First-principles data

r2SCAN+rVV10 predicts that the reaction Si-H + NH3 → Si-NH2 + H2 of one molecule with one Si-H bond in a-SiCN:H with 39 at.% H (modeled as Si36N22C28H54) (at one 1.49 Å bond picked as typical, with the attacked Si bonded to 1 H and 3 C, and the leaving H to 1 Si, with the molecule beside it, before it reacts) (remark: the glass is a bond-switching model) has an attacked-Si Bader charge of 2.74 e, a QTAIM charge of the leaving H atom of -0.68 e, a Bader charge of the molecule-derived N of -1.19 e and an AIM charge on the hydrogen atom being transferred of 0.38 e.